DFT results

ωB97M-V//PBE0-D3(BJ) run on gas-phase reaction TeF2 + NH3 → TeF(NH2) + HF (remark: not checked against measurements) finished: enthalpy change of the reaction at 298 K = -7.7 kJ mol⁻¹, reaction Gibbs energy, ΔrG, at T = 298 K and p = 1 bar = -6 kJ mol⁻¹, reaction Gibbs energy, ΔrG, at T = 500 K and p = 1 bar = -5 kJ mol⁻¹, reaction Gibbs energy, ΔrG, at T = 700 K and p = 1 bar = -5 kJ mol⁻¹
HSE06 on r²SCAN geometries run on InGaZnO4 (amorphous), O atom (bonded to 1 Ga and 2 Zn; 3.01 Å from the defect) at interstitial H (charge -1; as H on metal; nearest metals Ga at 1.7 Å, Zn at 1.7 Å, Ga at 3.0 Å, In at 3.3 Å and Ga at 3.4 Å) (remark: such values missed their lab check; a learned potential made the glass; the structure isn't a minimum in HSE06; usually not the lowest form at this charge) finished: electric quadrupole coupling constant C_Q of the O-17 nucleus = 5.04 MHz